Simulation summary

[r2SCAN meta-GGA] tetragonal Cu18Ni4Te15 (#99): calculated VBM–CBM gap = 0.0 eV
[r2SCAN meta-GGA] orthorhombic calcium gallate (#33): calculated minimum direct band gap = 3.72 eV
[the study of a defect (r2SCAN+rVV10, against HSE06's band edges)] hexagonal boron nitride, carbon-on-nitrogen substitution (C_N): ΔE_f of the defect at midgap under optimal growth conditions for its formation = 1.56 eV
[r2SCAN meta-GGA] half-Heusler ScAuPb (210) (remark: may be polar): surface energy = 1.2 J m-2
[HSE06 hybrid DFT] rhombohedral BaNbF6 (#148): calculated minimum direct band gap = 2.32 eV
[r2SCAN+rVV10] trigonal Bi3Sc3Mo2Se10S3 (0001) (#149): ionization potential = 6.8 eV
[HISS] Li2Ca3Mg2Al2N6 (P21/c): calculated bandgap energy E_g from HISS = 4.51 eV, calculated E_g^dir − E_g (HISS) = 0.00 eV
[RPA, on RPBE's structures] NbO-type tungsten mononitride (100), sites: 1: RPA adsorption energy of H = -0.30 eV
[r2SCAN meta-GGA] orthorhombic NaTa2Si4N8 (#58): modulus of rigidity (G) = 85 GPa, Young's modulus = 212 GPa
[r2SCAN meta-GGA] monoclinic BeAl2Si34C36 (#8), no spin: formation enthalpy = -0.2 eV/atom
[HSE06 hybrid DFT] monoclinic NaSrPaZrO6 (#7): calculated minimum direct band gap = 5.52 eV, calculated energy gap including spin-orbit interaction = 5.14 eV
[a learned potential, on slabs that it relaxed and DFT didn't] cubic indium phosphide (#205): Wulff-averaged surface energy from slabs optimized by a machine learning interatomic potential without DFT relaxation = 0.84 J m-2, fractional contribution of the dominant facet family to the Wulff surface area, using MLFF-relaxed rather than DFT-relaxed slabs = 44 %, flatness of the Wulff construction from slabs optimized with a machine-learned interatomic potential and not with DFT = 1, Wulff shape elongation (MLIP-relaxed slabs, no DFT relaxation) = 1, equilibrium morphology sphericity (slabs optimised by ML potential, not by DFT) = 0.98
[r2SCAN meta-GGA] hexagonal Hf3B4N (#194): formation enthalpy = -1.2 eV/atom
[r2SCAN+U] orthorhombic TaVO5 (#62): modulus of rigidity (G) = 47 GPa, Young's modulus = 126 GPa
[RPBE] Ni2TlP2 (I4/mmm), (001) surface: energy of hydrogen adsorption with the revised Perdew–Burke–Ernzerhof (RPBE) functional = 0.37 eV, energy of sulfur adsorption with the revised Perdew–Burke–Ernzerhof (RPBE) functional = -0.17 eV, RPBE adsorption energy of H relative to that of S = 0.54 eV
[r2SCAN meta-GGA] rhombohedral Zr4Tl4C3 (#166): magnetization M = 0.0 Bohr magnetons per atom
[r2SCAN+rVV10] orthorhombic CaPdSn2O6 (#65): mean atomic volume = 13 Å3/atom
[r2SCAN+rVV10, against HSE06's band edges] monoclinic CuHgBe2GaTe5 (#4), interstitial hydrogen atom (H_i): min(E_T − E_V, E_C − E_T) for the deepest defect level = 0.31 eV, donor level below the CBM = 1.30 eV, E_A − E_V = 0.31 eV, formation energy of interstitial H⁺ with the Fermi level at the valence band maximum = 1.47 eV
[G0W0 from r2SCAN] orthorhombic Si(SO4)2 (#58), start: r²SCAN: lowest direct E_g^QP (G0W0 from r2SCAN) = 8.27 eV, energy difference between the lowest direct and fundamental quasiparticle gaps (G₀W₀, r²SCAN starting point) = 0.00 eV
[r2SCAN meta-GGA] trigonal thallium iridate (#152): magnetization M = 0.1 Bohr magnetons per atom
[r2SCAN+rVV10] orthorhombic Ac4TeSeS4 (#51): calculated VBM–CBM gap = 2.6 eV
[r2SCAN meta-GGA] orthorhombic HfNiCu2 (#59): resistivity ρ at 300 K = 24 μΩ-cm
[r2SCAN+rVV10] AsPS3 (P21/c): mean atomic volume = 23 Å3/atom
[r2SCAN meta-GGA] orthorhombic MgTa6O16 (#25): formation enthalpy = -3.1 eV/atom
[DFT (PBEsol)] Ti4Ge3 (I-43d), (110) surface: surface energy = 2.1 J m-2
[r2SCAN meta-GGA] hexagonal La3AlN (#194): modulus of rigidity (G) = 37 GPa, Young's modulus = 92 GPa
[DFT (PBEsol)] orthorhombic HfZn (112) (#63): surface energy = 2.0 J m-2
[r2SCAN meta-GGA] LaAlP2 (Pnma): formation enthalpy = -1.2 eV/atom
[the study of a defect (r2SCAN, against HSE06's band edges)] tetragonal LaZnSbO (#129), interstitial hydrogen atom (H_i): ΔE_f of the defect at midgap under optimal growth conditions for its formation = 1.76 eV
[r2SCAN meta-GGA] monoclinic Ba8BiV15O40(SeO3)8 (#6): theoretical density = 4.49 g/cm^3, formation energy with respect to competing phases = 28 meV per atom, E_coh per atom = 5.28 eV/atom
[r2SCAN meta-GGA] La3GeC (Pnma): formation enthalpy = -0.5 eV/atom
[RPA, on RPBE's structures] tetragonal Ni5CuP4 (001) (#119), sites: 1: RPA adsorption energy of H = -0.46 eV, RPA adsorption energy of S = -0.42 eV, E_ads(H) − E_ads(S) (RPA) = -0.03 eV